Simulation summary

With PBE+D3(BJ), we obtain for HfVS4 (P-3m1) a density of states within about 0.4 eV of the Fermi energy of 0.396 states/eV per atom, a DOS spin polarization near EF of 72.02 % and a largest local magnetic moment (spin contribution) of 1.078 μB. With GGA-PBEsol, we obtain for Ta6CN2 (P312) a density of states within about 0.4 eV of the Fermi energy of 0.306 states/eV per atom. Calculations on rock-salt ZrC (Fm-3m) with GGA-PBE yield a density of states within about 0.4 eV of the Fermi energy of 0.163 states/eV per atom. Calculations on Au5Sb (R32) with PBE+D3(BJ) (remark: doubtful) yield a density of states within about 0.4 eV of the Fermi energy of 0.288 states/eV per atom. Calculations on Ta8N5 (P4/mmm) with r2SCAN+rVV10 yield a density of states within about 0.4 eV of the Fermi energy of 0.493 states/eV per atom. Calculations on TaWMo (Cmmm) with GGA-PBE yield a density of states within about 0.4 eV of the Fermi energy of 0.506 states/eV per atom. With GGA-PBE, we obtain for MnVO4 (Pmn2_1) a density of states within about 0.4 eV of the Fermi energy of 0.334 states/eV per atom, a DOS spin polarization near EF of 75.28 % and a largest local magnetic moment (spin contribution) of 2.471 μB. Calculations on Zr substituting for Hf (next to 1 C and 5 N) in Hf4CN3 (C2/m) (12.5% Zr) with vdW-DF-C09 yield a density of states within about 0.4 eV of the Fermi energy of 0.268 states/eV per atom. With DFT-LDA, we obtain for Fe7Co (Im-3m) a density of states within about 0.4 eV of the Fermi energy of 1.089 states/eV per atom, a DOS spin polarization near EF of 10.96 % and a largest local magnetic moment (spin contribution) of 2.154 μB. With GGA-PBE, we obtain for a neutral silicon vacancy defect in vanadium disilicide (VSi2) (P3_112) (supercell of 27 atoms) a density of states within about 0.4 eV of the Fermi energy of 0.510 states/eV per atom. With r²SCAN, we obtain for Hg substituting for Mg in Mg2Al5 (I4/mmm) (1 in 10) a density of states within about 0.4 eV of the Fermi energy of 0.350 states/eV per atom. With GGA-PBE, we obtain for NbTi7Si8 (Pmmm) a density of states within about 0.4 eV of the Fermi energy of 0.625 states/eV per atom.